{"compound": "CsK2Au3C6", "space_group": "C2/m", "method": "HSE06", "mixing energy relative to CsAuC2 and KAuC2 in the P4/mmm structure [meV/atom]": 12.25}
{"compound": "Cs2KAu3C6", "space_group": "C2/m, #12", "method": "r2SCAN+rVV10", "remark": "doubtful: it includes the strain energy of another functional's geometry", "mixing energy relative to CsAuC2 and KAuC2 in the P4/mmm structure [meV/atom]": 10.99}